Li substituting for Ir in A15 V3Ir (space group Pm-3n) (1 in 8) was studied in MS-B86bl, where its near-Fermi-level density of states (DOS, window half-width ≈ 0.4 eV) equals 0.800 states/eV per atom.

Within HSE06, a Sn dopant on a Mg site in Mg1 Ti1 (space group P4/nmm) (1/18 substitution) is found to have a near-Fermi-level density of states (DOS, window half-width ≈ 0.4 eV) of 0.475 states/eV per atom.

A Bi dopant on an Al site (site 1 of 7) in Al4 Mo1 (space group Cm) (2.08% Bi doping) was studied in r2SCAN+SOC, where its near-Fermi-level density of states (DOS, window half-width ≈ 0.4 eV) equals 0.268 states/eV per atom.

Within r2SCAN+SOC, a neutral Ca vacancy defect in Au1 Ca2 Cu3 Ge4 (space group P-4m2) (30 atoms per supercell) is found to have a near-Fermi-level density of states (DOS, window half-width ≈ 0.4 eV) of 0.405 states/eV per atom.

Within r2SCAN, SrCaIrAuIn4 (space group P1) is found to have a near-Fermi-level density of states (DOS, window half-width ≈ 0.4 eV) of 0.431 states/eV per atom and an excess enthalpy over a mechanical mixture of Amm2 Sr2IrAuIn4 and Amm2 Ca2IrAuIn4 of 4.824 meV per atom.

Co2 Mn1 Ti1 (space group P4/mmm) was studied in MS-PBEl (remark: doubtful), where its near-Fermi-level density of states (DOS, window half-width ≈ 0.4 eV) equals 0.334 states/eV per atom, its spin polarization around the Fermi energy equals 48.42 % and its largest local spin magnetic moment μ_spin equals 3.356 μB.

Within vdW-DF2, a neutral Ba vacancy defect (4-fold site) in Ba4 In1 Mg1 (space group P4/mmm) (24 atoms per supercell) is found to have a near-Fermi-level density of states (DOS, window half-width ≈ 0.4 eV) of 1.175 states/eV per atom.

C3 Nb2 Ti2 (space group P-1) was studied in r2SCAN+D3(BJ), where its near-Fermi-level density of states (DOS, window half-width ≈ 0.4 eV) equals 0.374 states/eV per atom.

Neutral N at an interstitial site in La1 Ni4 Pd8 (space group I4/mmm) (26 atoms per supercell) was studied in PBEsol (remark: doubtful: it relaxed to a cell whose proportions differ from the given one's by over 8%), where its near-Fermi-level density of states (DOS, window half-width ≈ 0.4 eV) equals 1.237 states/eV per atom, its spin polarization around the Fermi energy equals -24.61 %, its net spin magnetisation per cell equals 5.156 μB and its largest local spin magnetic moment μ_spin equals 0.649 μB.

Al3 Ge1 Pt4 Y2 (space group P-4m2) was studied in PBEsol, where its near-Fermi-level density of states (DOS, window half-width ≈ 0.4 eV) equals 0.453 states/eV per atom.

Within optB88-vdW, Cr5 V3 (space group Cmmm) is found to have a near-Fermi-level density of states (DOS, window half-width ≈ 0.4 eV) of 0.763 states/eV per atom.

Within HSEsol+SOC, Zr substituting for Ta (site 1 of 2) in Ta3V2CN4 (space group P-6m2) (1 in 12) is found to have a near-Fermi-level density of states (DOS, window half-width ≈ 0.4 eV) of 0.344 states/eV per atom.

Within HSE06, a neutral Ta vacancy defect (site 1 of 2) in C5 Ta4 Zr1 (space group I4/mmm) (50 atoms per supercell) is found to have a near-Fermi-level density of states (DOS, window half-width ≈ 0.4 eV) of 0.217 states/eV per atom.

Within HSE06, a neutral Pt vacancy defect (8-fold site) in Hf1 Pt3 Si4 Y2 (space group P-4m2) (30 atoms per supercell) is found to have a near-Fermi-level density of states (DOS, window half-width ≈ 0.4 eV) of 0.267 states/eV per atom.

A Co dopant on a Pt site (site 2 of 3) in Al3 Ni1 Pt1 (space group P3m1) (1/12 substitution) was studied in r2SCAN, where its near-Fermi-level density of states (DOS, window half-width ≈ 0.4 eV) equals 0.234 states/eV per atom.

Within optB88-vdW, N6 Nb1 Ti4 Zr1 (space group P3m1) is found to have a near-Fermi-level density of states (DOS, window half-width ≈ 0.4 eV) of 0.429 states/eV per atom.

Within r2SCAN+D3(BJ), a neutral Ti vacancy defect (site 2 of 2) in Se10 Ti4 Zr1 (space group P-3m1) (45 atoms per supercell) is found to have a near-Fermi-level density of states (DOS, window half-width ≈ 0.4 eV) of 0.360 states/eV per atom.

Within r2SCAN, Mn (elemental manganese) (space group P6/mmm) is found to have a near-Fermi-level density of states (DOS, window half-width ≈ 0.4 eV) of 1.105 states/eV per atom.

Within HSE06, a neutral Y self-interstitial in Pt1 Rh2 Y5 (space group Fmmm) (32 atoms per supercell) is found to have a near-Fermi-level density of states (DOS, window half-width ≈ 0.4 eV) of 0.617 states/eV per atom.

Cu substituting for Pd (4-fold site) in Y2Pd3RhGe4 (space group C222) (1 in 9) was studied in r2SCAN, where its near-Fermi-level density of states (DOS, window half-width ≈ 0.4 eV) equals 0.478 states/eV per atom.

A Zn dopant on an In site (next to 12 Cu, 1 In and 3 Mg) in Cu8 In3 Mg1 (space group Cm) (1/9 substitution) was studied in HISS, where its near-Fermi-level density of states (DOS, window half-width ≈ 0.4 eV) equals 0.293 states/eV per atom.

Within LDA, Au6 Sn1 Zn8 (space group R-3) is found to have a near-Fermi-level density of states (DOS, window half-width ≈ 0.4 eV) of 0.249 states/eV per atom.

Within PBEsol, neutral Lu on the Ir site in pyrochlore iridate Lu2Ir2O7 (44 atoms per supercell) is found to have a near-Fermi-level density of states (DOS, window half-width ≈ 0.4 eV) of 0.431 states/eV per atom.

Within vdW-DF-cx, a neutral Pt interstitial in RhPt2Zn4 (space group I4/mmm) (28-atom cell) is found to have a near-Fermi-level density of states (DOS, window half-width ≈ 0.4 eV) of 0.267 states/eV per atom.